Calculated properties

- CsBaSb (P4/nmm): PET-OMAD-S (machine-learned potential) atomic volume 50.7 Å³ per atom
- TaTi (P-6m2), superlattice period 1 + 1: PET-MAD-S 1.6 (machine-learned potential) atomic volume 17.9 Å³ per atom